optB88-vdW gives InGaSeTe (P-6m2, no. 187) a lowest optical phonon at the zone centre (negative if imaginary) of 28.59 cm⁻¹.
PET-OMAD-S (machine-learned potential) gives Y2BiO2 (I4/mmm) a lowest optical phonon at the zone centre (negative if imaginary) of 59.28 cm⁻¹.